Calculated properties

* cubic La2ZnSi [Fm-3m, cubic], in the unit cell of La2AgSi: MS0 N(E) within ~0.2 eV of EF 0.622 states/eV per atom, Fermi-surface average of vF 4.057 10⁵ m/s